r2SCAN run on tetragonal ZrMg₂Sc₃ (P4/mmm) (remark: metallic, and in good metals electrons carry most of the heat) finished: Pugh ratio (K/G) = 1.70, longitudinal sound velocity vL = 5.61 km/s, transverse sound velocity = 3.22 km/s, average speed of sound = 3.58 km/s, Debye temperature = 371 K, minimum lattice contribution to the thermal conductivity = 0.81 W/mK
r2SCAN run on tetragonal ordered Ta₂W₀.₅Mo₂.₅ (P4/mmm) (remark: metallic, and in good metals electrons carry most of the heat) finished: Pugh ratio (K/G) = 2.59, longitudinal sound velocity vL = 5.23 km/s, transverse sound velocity = 2.64 km/s, average speed of sound = 2.96 km/s, Debye temperature = 346 K, minimum lattice contribution to the thermal conductivity = 0.90 W/mK
r2SCAN run on monoclinic Pd₂CaF₈ (C2/m) finished: Pugh ratio (K/G) = 2.52, longitudinal sound velocity vL = 4.08 km/s, transverse sound velocity = 2.08 km/s, average speed of sound = 2.33 km/s, Debye temperature = 286 K, minimum lattice contribution to the thermal conductivity = 0.78 W/mK
r2SCAN+rVV10 run on orthorhombic AuBaP (Cmcm) finished: Pugh ratio (K/G) = 2.00, longitudinal sound velocity vL = 3.12 km/s, transverse sound velocity = 1.71 km/s, average speed of sound = 1.91 km/s, Debye temperature = 189 K, minimum lattice contribution to the thermal conductivity = 0.40 W/mK
r2SCAN run on cubic Sn₂La₆CO (Fm3̄m) (remark: metallic, and in good metals electrons carry most of the heat) finished: Pugh ratio (K/G) = 1.73, longitudinal sound velocity vL = 4.29 km/s, transverse sound velocity = 2.45 km/s, average speed of sound = 2.72 km/s, Debye temperature = 269 K, minimum lattice contribution to the thermal conductivity = 0.57 W/mK
r2SCAN run on orthorhombic Al₅PdRhCa (Imm2) (remark: metallic, and in good metals electrons carry most of the heat) finished: Pugh ratio (K/G) = 2.52, longitudinal sound velocity vL = 5.50 km/s, transverse sound velocity = 2.80 km/s, average speed of sound = 3.14 km/s, Debye temperature = 357 K, minimum lattice contribution to the thermal conductivity = 0.90 W/mK
r2SCAN run on monoclinic Cr₃Ba₈N₈ (C2/m) finished: Pugh ratio (K/G) = 2.06, longitudinal sound velocity vL = 3.90 km/s, transverse sound velocity = 2.12 km/s, average speed of sound = 2.36 km/s, Debye temperature = 248 K, minimum lattice contribution to the thermal conductivity = 0.56 W/mK
r2SCAN+rVV10 run on rhombohedral Nb₂TaGa₂S₆ (R32) (remark: metallic, and in good metals electrons carry most of the heat) finished: Pugh ratio (K/G) = 1.35, longitudinal sound velocity vL = 3.90 km/s, transverse sound velocity = 2.38 km/s, average speed of sound = 2.63 km/s, Debye temperature = 286 K, minimum lattice contribution to the thermal conductivity = 0.64 W/mK
r2SCAN run on tetragonal CuFeY₂C (P4/mmm) (remark: metallic, and in good metals electrons carry most of the heat) finished: Pugh ratio (K/G) = 1.73, longitudinal sound velocity vL = 5.56 km/s, transverse sound velocity = 3.18 km/s, average speed of sound = 3.53 km/s, Debye temperature = 401 K, minimum lattice contribution to the thermal conductivity = 0.96 W/mK
r2SCAN run on trigonal PdBaTeO₆ (P312) finished: Pugh ratio (K/G) = 2.43, longitudinal sound velocity vL = 5.25 km/s, transverse sound velocity = 2.71 km/s, average speed of sound = 3.03 km/s, Debye temperature = 363 K, minimum lattice contribution to the thermal conductivity = 0.96 W/mK
r2SCAN run on hexagonal Cs₂S₂O₆ (P6₃mc) finished: Pugh ratio (K/G) = 1.78, longitudinal sound velocity vL = 2.72 km/s, transverse sound velocity = 1.54 km/s, average speed of sound = 1.72 km/s, Debye temperature = 187 K, minimum lattice contribution to the thermal conductivity = 0.43 W/mK; vs lab value: Debye temperature = 180.2 K (hexagonal, 293 K, from elastic constants, Hill average of room-temperature constants); Cs2S2O6 (hexagonal): longitudinal speed of sound = 2.681 km/s (293 K, Hill average of single-crystal constants, optical), transverse speed of sound = 1.479 km/s (293 K, Hill average of single-crystal constants, optical)
r2SCAN run on orthorhombic RhNbB₃ (Cmcm) (remark: metallic, and in good metals electrons carry most of the heat) finished: Pugh ratio (K/G) = 1.71, longitudinal sound velocity vL = 8.21 km/s, transverse sound velocity = 4.71 km/s, average speed of sound = 5.23 km/s, Debye temperature = 737 K, minimum lattice contribution to the thermal conductivity = 2.2 W/mK
r2SCAN+rVV10 run on orthorhombic NbAgCs₂S₄ (Fddd) finished: Pugh ratio (K/G) = 2.47, longitudinal sound velocity vL = 2.75 km/s, transverse sound velocity = 1.41 km/s, average speed of sound = 1.58 km/s, Debye temperature = 149 K, minimum lattice contribution to the thermal conductivity = 0.31 W/mK
r2SCAN run on tetragonal Zn₂Pt₉Cr (P4/mmm) (remark: metallic, and in good metals electrons carry most of the heat) finished: Pugh ratio (K/G) = 2.74, longitudinal sound velocity vL = 4.39 km/s, transverse sound velocity = 2.17 km/s, average speed of sound = 2.44 km/s, Debye temperature = 296 K, minimum lattice contribution to the thermal conductivity = 0.81 W/mK
r2SCAN run on CaLa2Ga2 (P4/mbm) (remark: metallic, and in good metals electrons carry most of the heat) finished: Pugh ratio (K/G) = 1.98, longitudinal sound velocity vL = 3.90 km/s, transverse sound velocity = 2.14 km/s, average speed of sound = 2.39 km/s, Debye temperature = 229 K, minimum lattice contribution to the thermal conductivity = 0.47 W/mK
r2SCAN run on ZrCuGeSb (P4/nmm) (remark: metallic, and in good metals electrons carry most of the heat) finished: Pugh ratio (K/G) = 1.98, longitudinal sound velocity vL = 4.80 km/s, transverse sound velocity = 2.64 km/s, average speed of sound = 2.94 km/s, Debye temperature = 329 K, minimum lattice contribution to the thermal conductivity = 0.79 W/mK
r2SCAN run on hexagonal Au₂Ag₃Ba (P6/mmm) (remark: metallic, and in good metals electrons carry most of the heat) finished: Pugh ratio (K/G) = 3.74, longitudinal sound velocity vL = 3.08 km/s, transverse sound velocity = 1.37 km/s, average speed of sound = 1.54 km/s, Debye temperature = 163 K, minimum lattice contribution to the thermal conductivity = 0.41 W/mK
r2SCAN+rVV10 run on rhombohedral SbAs₃ (R3̄m) (remark: metallic, and in good metals electrons carry most of the heat) finished: Pugh ratio (K/G) = 1.74, longitudinal sound velocity vL = 3.43 km/s, transverse sound velocity = 1.96 km/s, average speed of sound = 2.17 km/s, Debye temperature = 223 K, minimum lattice contribution to the thermal conductivity = 0.48 W/mK
r2SCAN run on monoclinic Ir₂InO₆ (P2₁/m) finished: Pugh ratio (K/G) = 2.35, longitudinal sound velocity vL = 5.67 km/s, transverse sound velocity = 2.95 km/s, average speed of sound = 3.31 km/s, Debye temperature = 436 K, minimum lattice contribution to the thermal conductivity = 1.3 W/mK
r2SCAN run on rhombohedral In₂Zn₂LaCa₂ (R3̄m) (remark: metallic, and in good metals electrons carry most of the heat) finished: Pugh ratio (K/G) = 1.22, longitudinal sound velocity vL = 3.91 km/s, transverse sound velocity = 2.45 km/s, average speed of sound = 2.69 km/s, Debye temperature = 266 K, minimum lattice contribution to the thermal conductivity = 0.54 W/mK
r2SCAN run on monoclinic WGdO₄Cl (C2/m) finished: Pugh ratio (K/G) = 3.74, longitudinal sound velocity vL = 4.16 km/s, transverse sound velocity = 1.85 km/s, average speed of sound = 2.09 km/s, Debye temperature = 237 K, minimum lattice contribution to the thermal conductivity = 0.64 W/mK
r2SCAN run on MnPd3Pt3 (R-3) (remark: metallic, and in good metals electrons carry most of the heat) finished: Pugh ratio (K/G) = 3.07, longitudinal sound velocity vL = 4.40 km/s, transverse sound velocity = 2.09 km/s, average speed of sound = 2.36 km/s, Debye temperature = 284 K, minimum lattice contribution to the thermal conductivity = 0.79 W/mK
r2SCAN run on BaGe4O9 (P321) finished: Pugh ratio (K/G) = 2.01, longitudinal sound velocity vL = 5.68 km/s, transverse sound velocity = 3.10 km/s, average speed of sound = 3.46 km/s, Debye temperature = 435 K, minimum lattice contribution to the thermal conductivity = 1.2 W/mK
r2SCAN run on tetragonal SnPd₄Sc₅ (P4/mmm) (remark: metallic, and in good metals electrons carry most of the heat) finished: Pugh ratio (K/G) = 3.07, longitudinal sound velocity vL = 4.75 km/s, transverse sound velocity = 2.27 km/s, average speed of sound = 2.55 km/s, Debye temperature = 285 K, minimum lattice contribution to the thermal conductivity = 0.73 W/mK
r2SCAN run on orthorhombic BaB₄Se₇ (Pmn2₁) finished: Pugh ratio (K/G) = 1.31, longitudinal sound velocity vL = 4.70 km/s, transverse sound velocity = 2.89 km/s, average speed of sound = 3.19 km/s, Debye temperature = 351 K, minimum lattice contribution to the thermal conductivity = 0.79 W/mK
r2SCAN+U run on cubic VNb₃Ba₄O₁₂ (Im3̄m) (remark: metallic, and in good metals electrons carry most of the heat) finished: Pugh ratio (K/G) = 1.62, longitudinal sound velocity vL = 6.67 km/s, transverse sound velocity = 3.88 km/s, average speed of sound = 4.31 km/s, Debye temperature = 536 K, minimum lattice contribution to the thermal conductivity = 1.4 W/mK
r2SCAN run on tetragonal CuNiSc₂ (P4/mmm) (remark: metallic, and in good metals electrons carry most of the heat) finished: Pugh ratio (K/G) = 2.44, longitudinal sound velocity vL = 5.49 km/s, transverse sound velocity = 2.83 km/s, average speed of sound = 3.16 km/s, Debye temperature = 372 K, minimum lattice contribution to the thermal conductivity = 0.97 W/mK
r2SCAN run on orthorhombic KAsO₂ (Pbcm) finished: Pugh ratio (K/G) = 1.63, longitudinal sound velocity vL = 3.70 km/s, transverse sound velocity = 2.15 km/s, average speed of sound = 2.39 km/s, Debye temperature = 271 K, minimum lattice contribution to the thermal conductivity = 0.65 W/mK
r2SCAN+rVV10 run on rhombohedral HgK₄As₂ (R3̄m) finished: Pugh ratio (K/G) = 2.13, longitudinal sound velocity vL = 2.97 km/s, transverse sound velocity = 1.60 km/s, average speed of sound = 1.78 km/s, Debye temperature = 159 K, minimum lattice contribution to the thermal conductivity = 0.31 W/mK
r2SCAN+rVV10 run on monoclinic C₅H₈N₂ (P2₁/c) finished: Pugh ratio (K/G) = 2.15, longitudinal sound velocity vL = 3.87 km/s, transverse sound velocity = 2.08 km/s, average speed of sound = 2.32 km/s, Debye temperature = 337 K, minimum lattice contribution to the thermal conductivity = 1.1 W/mK
r2SCAN run on tetragonal Sn₉MgLa₂ (P4/mmm) (remark: metallic, and in good metals electrons carry most of the heat) finished: Pugh ratio (K/G) = 3.86, longitudinal sound velocity vL = 3.27 km/s, transverse sound velocity = 1.44 km/s, average speed of sound = 1.62 km/s, Debye temperature = 161 K, minimum lattice contribution to the thermal conductivity = 0.38 W/mK
r2SCAN run on trigonal PtNa₂F₆ (P321) finished: Pugh ratio (K/G) = 2.83, longitudinal sound velocity vL = 3.30 km/s, transverse sound velocity = 1.62 km/s, average speed of sound = 1.82 km/s, Debye temperature = 224 K, minimum lattice contribution to the thermal conductivity = 0.62 W/mK